First-principles data

neutral Si–N hydrolysis of Si(OH)3-NHSiF3 (Si3N4 cluster model) in water, model with 3 extra explicit waters, reacting associatively in pure water | ωB97M-V/SMD//B3LYP-D4 (remark: this method missed its lab check) | G_rel of the reactant complex (RC) at 25 °C, with the infinitely separated reactants set to zero: 9.3 kJ/mol | ΔG_IM relative to the sum of the isolated reactants (adduct intermediate, T = 25 °C): 81.5 kJ/mol | Gibbs energy of the Si–N cleavage/H-transfer transition state TS2 at 25 °C relative to the reactants at infinite separation: 86.7 kJ/mol | ΔG_PC relative to isolated reactants (T = 25 °C): -14.1 kJ/mol
the reaction Mo(HBr)(NH)* → Mo(NH)* + HBr* on Mo/N-terminated β-Mo2N(001) | RPBE//rev-vdW-DF2 (remark: this method puts whole depositions too far uphill; the program warned about an electronic state) | reaction energy at infinite separation of the adsorbed species: 0.21 eV
polar orthorhombic (Pca21) Hf0.5Zr0.5O2 with La on 12.5% of the cation sites and compensating vacancies on 3.12% of the O sites, (111) film, 0% epitaxial strain, one Hf14Zr14La4O62 SQS supercell | DFT (LDA) (remark: not checked against measurements; the polar phase is strongly distorted) | tr(ε^S)/3 (static, relative): 28.2 | static dielectric constant normal to the film at fixed strain: 26.4 | mean electronic dielectric constant: 5.23 | ε_11^S (static, a = long axis): 23.3 | κ along b (static, fixed strain): 27.6 | static k value along the polar c axis at fixed strain: 33.6
Si–N bond cleavage by aqueous HF2⁻ in the silicon nitride cluster model Si(NH2)2F-NHSiH3, plus 3 explicit H2O, etchant conc. 1 M, proceeding associatively | ωB97M-V/C-PCM//B3LYP-D4 (remark: this method missed its lab check; probably overstates the barrier, as another protonated group would leave first; another path, with a much lower barrier, may be taken instead; ωB97M-V's Si-N barriers are far below those from measured etch rates) | ΔG‡(25 °C, largest rise from reactants or any earlier minimum): 53.1 kJ/mol | log10 of the Eyring rate constant per bond (s⁻¹) at 25 °C and 1 M etchant: 3.5
hexagonal LuRh3B2 (space group P6/mmm, no. 191) | r2SCAN + Boltzmann transport (remark: this method missed its lab check; the mean free path is too short for Boltzmann transport to be reliable) | a-axis phonon-limited resistivity at 295 K: 87.6 μΩ·cm | phonon-limited electrical resistivity along c at 295 K: 15.9 μΩ·cm | ρ_ph,avg at 295 K (average over directions): 35.0 μΩ·cm
single gas-phase pair of neutral Cu and Ga atoms, lowest state found, positive when the dipole vector (− to +) points toward Ga | scalar-relativistic r2SCAN | dipole moment at a separation of 0.25 Å: -1.27 D | dipole moment at a separation of 0.3 Å: 0.26 D | dipole moment at a separation of 0.35 Å: 0.16 D | dipole moment at a separation of 0.4 Å: 0.14 D | dipole moment at a separation of 0.45 Å: 0.27 D | dipole moment at a separation of 0.5 Å: 1.48 D
SrTiO3 (perovskite, 4 f.u.) with Sc-for-Ti substitution (×2) and O vacancy (×1), single-domain Cm phase, lowest-energy configuration sampled, clamped at its stress-free lattice, 0 K, pseudocubic axes ordered a ≤ b ≤ c | r2SCAN+rVV10 with PBEsol's Born charges and ε∞ (remark: this method missed its lab check; omits the quantum motion that keeps real SrTiO3 non-polar) | effective k value along c over ±1 MV/cm: 28.7 | change in c-axis polarization on applying 1 MV/cm along c with the stiffer polarity: 2.44 μC/cm² | energy storage density at 1 MV/cm in the stiffer direction along the c axis: 1.22 J/cm³ | induced polarization P_ind at E = 1 MV/cm (along c, softer polarity): 2.46 μC/cm² | electrostatic energy density stored under a field of 1 MV/cm applied in the softer sense of the c axis: 1.23 J/cm³
Cd migration along the Σ9 (221)[1-10] symmetrical tilt grain boundary in fcc Cu | RPBE (remark: the same calculation in r2SCAN missed its lab check; may depend on the cell's width) | activation energy in the easiest direction minus the bulk value: -0.79 eV | ΔQ + E_seg for the direction of lowest activation energy, with ΔQ = Q_gb − Q_bulk: -1.17 eV
L21 Rh2CuSn, single-crystalline, (001) top surface, I ∥ [110], specularity parameter p = 0 at all surfaces | r2SCAN + a Boltzmann size-effect model (remark: not checked against measurements; its bulk resistivity comes from a calculation that missed its lab check) | resistivity of a 5 nm wide square wire at 295 K: 34.4 μΩ·cm | resistivity of a 10 nm wide square wire at 295 K: 19.7 μΩ·cm | resistivity of a 20 nm wide square wire at 295 K: 12.1 μΩ·cm
TiCl(a) → Ti(a) + Cl(a) on the Si-terminated (111) face of the C54 polymorph of TiSi2 | RPBE//rev-vdW-DF2 (remark: this method puts whole depositions too far uphill) | reaction energy at infinite separation of the adsorbed species: 1.23 eV
the reaction Ta(N(CH3)2)3(NH)* → Ta(N(CH3)2)2(NH)* + N(CH3)2* on N-terminated ε-TaN(10-11) | harmonic transition-state theory on optB88-vdW//rev-vdW-DF2 (remark: the same calculation in rev-vdW-DF2 missed its lab check on barriers; no saddle was found on the path) | log10 of the forward rate coefficient in s⁻¹ at 200 °C: 9.3 | log10 of the forward rate coefficient in s⁻¹ at 300 °C: 10.2 | log10 of the forward rate coefficient in s⁻¹ at 400 °C: 10.8 | 300 °C reverse rate constant per site at unit coverages, log10(k/s⁻¹): 0.6
dried amorphous SiO2 substrate with exposed, strained silicon sites and 1.4 × 10¹⁴ free OH groups per cm², N atom (bonded to C and N) of intact adsorbed 1,2,4-triazole, adsorption density 0.69 nm⁻² | PBEsol ΔSCF on r2SCAN+rVV10 geometries (remark: its lab check passed, but had no case like this; one small patch, and a learned potential made the glass; the surface is metastable, as it has a lower form; less sure, as electrons probably drifted into a level that the hole pulls down) | N 1s core-level binding energy (CLBE, from the surface's pre-adsorption vacuum level, aligned to one measured peak): 407.29 eV
aqueous-phase scission of the gallium–antimony bond in Ga(OH)2(H2O)-SbH2 (a molecular model for GaSb) by HF, microsolvated by 3 extra waters, 1 mol/L etchant, direct reaction without forming an adduct, not the most favorable path found | LC-ωPBE-D3(BJ)/SMD//B3LYP-D4 (remark: this method missed its lab check; the metal has fewer neighbors than in many solids, so may react far more easily than its film; the metal may hold too few waters; ωB97M-V's barriers on metals are below measured ones) | ΔG‡(25 °C, largest rise from reactants or any earlier minimum): 109.5 kJ/mol
intermediate structure of parallel bilayer MoSe2 halfway between the AbA BcB and AbA CaC configurations, strain: -4% biaxial, stacking order: bottom → top, anions: uppercase | rev-vdW-DF2 (remark: not checked against measurements; sensitive to the choice of valence shells) | stacking energy relative to AbA BcB: 14.15 meV per unit cell | interlayer distance between facing atomic planes: 3.342 Å
surface reaction H2O* + I* ⟶ HI* + OH* on the Mo(110) slab | harmonic transition-state theory on r2SCAN+rVV10//rev-vdW-DF2 (remark: the same calculation in rev-vdW-DF2 missed its lab check on barriers) | log10(k_f/s⁻¹) at 200 °C, per site at unit coverages: -1.4 | log10(k_f/s⁻¹) at 300 °C, per site at unit coverages: 0.9 | log10(k_f/s⁻¹) at 400 °C, per site at unit coverages: 2.5 | 300 °C reverse rate constant per site at unit coverages, log10(k/s⁻¹): 10.2
bare TiC(100) surface, etch step HBr(g) → Br (on 1 Ti) + H (on 1 C) (HBr breaking its H-Br bond), in-plane supercell area: 1.21 nm2 | r2SCAN+rVV10 (remark: not checked against measurements; no saddle was found) | activation energy from the initial state: 0.00 eV